{"formula": "AgCuCdSnS4", "sg": "I-4", "xc": "DFT-PBEsol", "bulk modulus [GPa]": 68}
{"formula": "MgMn3SeSTe2", "sg": "Pm, #6", "xc": "HLE17", "remark": "not the ground state", "hole mass (harmonic mean over directions) [m_e]": 0.445, "largest spin moment on one atom [μB]": 4.535}
{"formula": "LiIrS2", "sg": "R-3m, #166", "xc": "DFT-HSE06", "calculated band gap [eV]": 2.14}
{"formula": "SrAg6F8", "sg": "R-3", "xc": "DFT-r2SCAN", "remark": "doubtful: it relaxed to a cell whose proportions differ from the given one's by over 8%", "calculated band gap [eV]": 1.19}
{"formula": "ordered Hf0.75Ti0.25RhP", "sg": "P-43m, #215", "case": "at the lattice parameters of Hf3TiRh4As4", "xc": "DFT-PBEsol", "lowest optical phonon at the zone centre (negative if imaginary) [cm⁻¹]": 103.3}
{"formula": "TeSe3O8", "sg": "Ama2, #40", "case": "under uniaxial strain of -3% in the [010] direction, other dimensions fixed", "xc": "rVV10", "remark": "without LO-TO splitting", "top optical phonon [cm⁻¹]": 834}
{"formula": "AlBP2", "sg": "R3m, #160", "case": "at 8 GPa", "xc": "PET-OMat-S+D3(BJ) (machine-learned potential)", "lowest optical phonon at the zone centre (negative if imaginary) [cm⁻¹]": 139.3}
{"formula": "Cd3HgZn2S6", "sg": "P3m1, #156", "xc": "optB88-vdW", "hole mass (harmonic mean over directions) [m_e]": 0.325}
{"formula": "HfAgCuIn", "sg": "F-43m, #216", "xc": "PET-MAD-S 1.6 (machine-learned potential)", "energy of formation [eV per atom]": -0.10}
{"formula": "LaV2CoIr", "sg": "Cmcm, #63", "case": "at the lattice parameters of LaTi2CoIr", "xc": "BEEF-vdW", "calculated band gap [eV]": 0.00}
{"formula": "MgHfRuCu", "sg": "F-43m, #216", "xc": "DFT-HSE06", "energy of formation [eV per atom]": -0.28}
{"formula": "calcium stannate", "sg": "Imma, #74", "xc": "DFT-PBEsol", "calculated smallest direct gap [eV]": 2.418}
{"formula": "LuIr", "sg": "P6_3/mmc, #194", "case": "under uniaxial strain of +2.4% in the [0001] direction, other dimensions fixed", "xc": "HSE12s", "density of states within about 0.2 eV of the Fermi level [states/eV per atom]": 0.405, "mean Fermi velocity [10⁵ m/s]": 4.270, "energy relative to the unstrained cell [meV/atom]": 6.680, "uniaxial stress, positive in tension [GPa]": 4.196}
{"formula": "NbPt2Ni", "sg": "C2/m, #12", "xc": "DFT-PBEsol", "density of states within about 0.4 eV of the Fermi level [states/eV per atom]": 1.145, "spin polarisation near the Fermi level [%]": 2.99, "highest zone-centre vibration of the computed cell [cm⁻¹]": 215.2, "largest spin moment on one atom [μB]": 0.081}
{"formula": "Sc3O4Br", "sg": "P4/mmm, #123", "xc": "DD-r²SCANH", "calculated smallest direct gap [eV]": 3.832}
{"formula": "Ti3AlC", "sg": "Pm-3m, #221", "xc": "DFT (LDA)", "volume [Å³ per atom]": 13.9}
{"formula": "K2AuCuS2", "sg": "C2/m, #12", "xc": "DFT-PBEsol", "energy of formation [eV per atom]": -0.72}
{"formula": "ScHfRh2", "sg": "Fm-3m, #225", "xc": "SevenNet-l3i5 (machine-learned potential)", "energy of formation [eV per atom]": -0.98}
{"formula": "Y2ZnIn", "sg": "P4/mmm, #123", "case": "+1.2% [001] uniaxial strain", "xc": "LAK", "volume [Å³ per atom]": 25.8}
{"formula": "K2Ag2ZrS4", "sg": "C222, #21", "xc": "DFT (LDA)", "mean electron mass [electron masses]": 0.37}
{"formula": "Li2HfI6", "sg": "R-3", "xc": "HSE06+D3", "volume [Å³ per atom]": 35.0}
{"formula": "Zr3SeS2", "sg": "R32, #155", "xc": "GFN1-xTB (tight binding)", "volume [Å³ per atom]": 20.6}
{"formula": "ordered Ba0.75Ca0.25Se", "sg": "P4/mmm, #123", "case": "-4.5% [110] uniaxial strain", "xc": "PET-OMat-S (machine-learned potential)", "volume [Å³ per atom]": 33.9}
{"formula": "Cs2PdSe2", "sg": "Immm, #71", "xc": "SCAN", "calculated band gap [eV]": 1.16}